crystal	system	functional	remark	nuclear quadrupole coupling constant C_Q of ¹⁷O [MHz]
amorphous InGaZnO4 quenched at 3 K/ps	O atom (bonded to 1 In, 2 Ga and 1 Zn at 1.89 to 2.22 Å), undefected host, quenched structure no. 2	LAK on r2SCAN geometries	such values missed their lab check; a learned potential made the glass	-1.96